First-principles data

When ZrPdIn2 (P4/mmm) is calculated with DFT (r2SCAN), the formation energy per atom is -0.53 eV per atom.
When Si2Ge (P4_32_12) is calculated with Tersoff (force field), the GH is 26.56 GPa, the Young's modulus (Voigt–Reuss–Hill average) is 64.15 GPa, the elastic stiffness c11 is 100.9 GPa, the elastic stiffness c12 is 32.45 GPa, the elastic stiffness c13 is 17.34 GPa and the elastic stiffness c33 is 37.38 GPa.
We ran rVV10 on a nanosheet of UO2F2 (uranium difluoride dioxide) (R-3m) (3 layers thick) and found that its E_vac − E_CBM is 6.78 eV.
We ran DFT-PBEsol on Co3FeN4 (P-43m) and found that its average volume per atom is 9.2 Å³/atom.
When Sn2Ba2S5O (I4/mmm) is calculated with DFT (r2SCAN), the volumetric mass density is 4.850 g/cm3, the mean distance to the closest neighbouring atom is 2.566 Å, the a-axis length is 7.204 Å, the lattice constant c is 9.082 Å, the average nearest-neighbor distance around O (CN = 2) is 2.029 Å and the average nearest-neighbor distance around S (CN = 2) is 2.549 Å.
When SnTe2 (P-3m1) is calculated with PET-OMat-S (machine-learned potential) (remark: doubtful: it relaxed to a cell whose proportions differ from the given one's by over 8%), the formation energy per atom is -0.15 eV per atom.
We ran DFT-PBEsol on the L12 Pt3V (311) surface (slab thickness = 3.5 Å) and found that its net magnetic moment μ is 0.30 μB per atom.
When an arsenic substitutional on tin (As_Sn) (next to 2 Ge and 2 Si) in Sn2Ge5Si (Pm) (x_As = 25%) is calculated with DFT (LDA), the density of states within about 0.4 eV of the Fermi energy is 0.207 states/eV per atom.
When the (010) surface of SrCa4S5 (C2/m) (8.1 Å film) is calculated with HISS (remark: doubtful: it includes the strain energy of another functional's geometry), the γ_surf is 0.97 J/m².
We ran hybrid DFT (HSE06) on the BaLiP (11-20) surface (P-6m2) (slab thickness = 13.1 Å) and found that its E_vac − E_CBM is 1.80 eV.
We ran DFT (r2SCAN) on Zn substituting for Al in GaAl2BP4 (Amm2) (1 in 8) and found that its a-axis length is 3.672 Å, its lattice parameter b is 7.382 Å, its lattice constant c is 10.67 Å, its ⟨dNN⟩ (dopant site, 4-fold coordination) is 2.339 Å and its relative change in mean atomic volume is -0.546 %.
When a copper substitutional on zinc (Cu_Zn) (site 3 of 5) in Zn5MgO6 (Pm) (1 out of 10) is calculated with DFT-PBEsol, the total spin moment per cell is 1 Bohr magnetons and the largest single-site spin moment (m_max) is 0.554 Bohr magnetons.